## bare Ru(0001), surface Ru atom (bonded to 9 Ru, and to Hf of the adsorbate; 0.1 Å above the adsorbate-free surface's top heavy atom) beside intact adsorbed Hf(MeCp)2Me(OMe), coverage 0.63 per nm²
r²SCAN+rVV10 results
remark: partly dissociated, with a bond stretched by over 18%; at best metastable, as a reacted form is lower
d_min(Ru–Ru): 2.61 angstrom
largest bonded Ru–Ru distance: 2.74 angstrom
surface–adsorbate Ru–Hf bond length: 3.51 angstrom